- SrMnCoAs2 in I-4m2, biaxially strained by +1.6% in the (001) plane, cell otherwise fixed: PBEsol (remark: doubtful) net moment 0.23 μB per atom
- spinel cadmium thiochromite, biaxially strained by +2.25% in the (001) plane, cell otherwise fixed: PBE net moment 0.86 μB per atom [lab value: CdCr2S4 (spinel, Fd-3m): saturation moment per atom 0.793 μB (single crystal, 4.2 K, vapor transport grown)]
- VMoSTe3 in P3m1: HSEsol net moment 0.17 μB per atom
- LaYTi2O6 in Pm, on the lattice of LaYSc2O6: PBEsol net moment 0.20 μB per atom
- Fe5Pd2PtNi2 in P4mm: PBEsol net moment 1.63 μB per atom
- VFe2Be in Fm-3m, same cell size and shape as VFe2Al: PBEsol net moment 0.23 μB per atom
- BFO in R3c, -0.5% biaxial strain parallel to (0001): PBEsol (remark: not the ground state) net moment 0.63 μB per atom [lab value: BiFeO3 (perovskite): saturation moment per atom 0.01 μB (in a saturating field, 5 K, weak ferromagnetism of canted antiferromagnet, epitaxial film, SQUID magnetometry)]
- PdV2O4 in Imma: r²SCAN net moment 0.55 μB per atom
- potassium tetrafluorocuprate(II) in P2_1/c: PBE+D3(BJ) net moment 0.14 μB per atom
- RhCo in R-3m, +2% uniaxial strain along [1-100]: PW91 net moment 1.11 μB per atom
- magnesium manganese(III) oxide in Fd-3m: LDA net moment 0.57 μB per atom [lab value: MgMn2O4 (phase not stated): saturation moment per atom 0.029 μB (4.2 K, approximate)]
- Ba2CoB6O12 in R-3: PBE net moment 0.14 μB per atom